Q: What does DFT-r2SCAN give for SnInSr2 (space group No. 11)?
A: The mean Bader basin volume (Sr) is 23.2 Å³, the mean Bader basin volume (In) is 46.1 Å³ and the mean Bader basin volume (Sn) is 49.9 Å³.

Q: What does DFT-r2SCAN give for Pt3Rh2Ru (space group No. 11)?
A: The mean Bader basin volume (Ru) is 13.2 Å³, the mean Bader basin volume (Rh) is 13.5 Å³ and the mean Bader basin volume (Pt) is 15.6 Å³.

Task: estimate the r2SCAN+U result for MgV2O10P2 (space group No. 12).
Answer: mean Bader basin volume (Mg) 4.6 Å³, mean Bader basin volume (V) 7.8 Å³, mean Bader basin volume (P) 2.7 Å³ and mean Bader basin volume (O) 15.6 Å³

Q: What does DFT-r2SCAN give for PtNi2 (space group No. 6)?
A: The mean Bader basin volume (Ni) is 10.3 Å³ and the mean Bader basin volume (Pt) is 16.3 Å³.

Q: What does r2SCAN+rVV10 give for ordered Cd0.5Zn0.5Se (space group No. 160)?
A: The mean Bader basin volume (Cd) is 21.3 Å³, the mean Bader basin volume (Zn) is 15.2 Å³ and the mean Bader basin volume (Se) is 32.3 Å³.

Task: estimate the r2SCAN+rVV10 result for InRbCs2P2 (space group No. 72).
Answer: mean Bader basin volume (Cs) 41.5 Å³, mean Bader basin volume (Rb) 27.0 Å³, mean Bader basin volume (In) 20.8 Å³ and mean Bader basin volume (P) 39.9 Å³

Task: estimate the DFT-r2SCAN result for Pt2B (space group No. 70).
Answer: mean Bader basin volume (Pt) 16.7 Å³ and mean Bader basin volume (B) 6.0 Å³

Task: estimate the r2SCAN+rVV10 result for Zn2HgRb2Br6 (space group No. 2).
Answer: mean Bader basin volume (Rb) 29.2 Å³, mean Bader basin volume (Hg) 43.9 Å³, mean Bader basin volume (Zn) 13.4 Å³ and mean Bader basin volume (Br) 39.4 Å³

Task: estimate the DFT-r2SCAN result for Sc4PtCu2Al (space group R-3m).
Answer: mean Bader basin volume (Sc) 11.4 Å³, mean Bader basin volume (Pt) 30.6 Å³, mean Bader basin volume (Cu) 21.4 Å³ and mean Bader basin volume (Al) 23.5 Å³

Q: What does DFT-r2SCAN give for ordered Hf0.5Ti1.5Mn (space group No. 123)?
A: The mean Bader basin volume (Hf) is 23.1 Å³, the mean Bader basin volume (Ti) is 12.6 Å³ and the mean Bader basin volume (Mn) is 18.5 Å³.

Task: estimate the r2SCAN+U+rVV10 result for Mn2SiO3(OH)2·H2O (space group Pca21).
Answer: mean Bader basin volume (Mn) 10.1 Å³, mean Bader basin volume (H) 1.8 Å³, mean Bader basin volume (Si) 2.8 Å³ and mean Bader basin volume (O) 15.1 Å³

Task: estimate the r2SCAN+rVV10 result for BaLi2Cs2Br6 (space group No. 12).
Answer: mean Bader basin volume (Cs) 41.9 Å³, mean Bader basin volume (Li) 4.2 Å³, mean Bader basin volume (Ba) 28.2 Å³ and mean Bader basin volume (Br) 48.5 Å³